- TiPtSe2Te2 in Pm, sheet, 2 layers: r2SCAN+D3(BJ) cleavage energy 0.45 J/m2
- TiCu₂ intermetallic in Cmcm, no. 63, (001) surface, 4.4 Å thick layer: DFT-PBEsol calculated energy band gap 0.00 eV
- HfCo₂ intermetallic in Fd3̄m, no. 227, Ni incorporated on the Co sublattice (Ni_{Co}), sublattice concentration 1/16: DFT-PBEsol lattice constant a 6.781 Å, average nearest-neighbor distance at the 6-coordinate dopant site 2.407 Å, change in average atomic volume 0.507 %
- AlCu intermetallic in R3̄m, no. 166: MS2 average DOS within approximately ±0.4 eV of the Fermi level 0.308 states/eV per atom
- Ga₂B₄N₃P₃ in Cm, no. 8: DFT-PBEsol average distance between each Ga atom and its closest neighbour 1.885 Å
- palladium silicide in P31m, no. 157, neutral Pd-on-Si antisite defect (Pd_{Si}) (site 2 of 2), 27-site supercell, μ_Si at the Si-rich limit: DFT-r2SCAN (remark: doubtful: it includes the strain energy of another functional's geometry) formation energy E_f 5.22 eV
- FeRu₃ intermetallic in P6₃/mmc, no. 194, (0001) surface, 10.4 Å thick layer: RPBE (remark: doubtful) vacuum work function 4.62 eV
- InGaO3 in R-3, (0001) surface, 18.8 Å film: PBE+D3 calculated energy band gap 1.75 eV [observed: bulk InGaO3 (β-Ga2O3 type, C2/m): band gap = 3.3 eV (approximate)]
- strontium digermanide (112̄0) in P3̄m1, no. 164, 6.2 Å thick layer: DFT (LDA) (remark: doubtful: it includes the strain energy of another functional's geometry) E_surf 0.89 J/m2
- In6Al in C2/m, (100) surface, 17.5 Å film: DFT-PBE average DOS within approximately ±0.2 eV of the Fermi level 0.494 states/eV per atom
- silicon carbide in C2, no. 5, neutral Si-on-C antisite defect (Si_{C}) (site 1 of 3), 30-site supercell, μ_C at the C-rich limit: DFT (LDA) (remark: doubtful: it includes the strain energy of another functional's geometry) formation energy E_f 2.51 eV
- GeSi2N4 in Pm, C substituting for N (site 4 of 8), 1 in 16: DFT-PBEsol ΔE_sub 3.66 eV
- silver copper sulfide (010) in Cmcm, no. 63, 13.4 Å thick layer: DFT (LDA) E_surf 0.58 J/m2
- tantalum (111) in Im3̄m, no. 229, 16.3 Å thick layer: EAM (force field) E_surf 2.53 J/m2 [observed: Ta (bcc, Im-3m): mean surface energy = 2.8 J/m²]
- Ge₄TeSe₃ in R3m, no. 160: PET-MAD-S 1.6 (machine-learned potential) elastic stiffness constant C44 27.72 GPa, ν_VRH 0.241, longitudinal wave speed cL in a polycrystal 3.025 km/s, aggregate shear-wave velocity VS 1.766 km/s, Debye temperature ΘD from the average sound velocity 198.6 K
- LiSbSe₂ (010) in P2₁/m, no. 11, 8.6 Å thick layer: revPBE+D3(BJ) (remark: doubtful: it includes the strain energy of another functional's geometry) E_surf 0.45 J/m2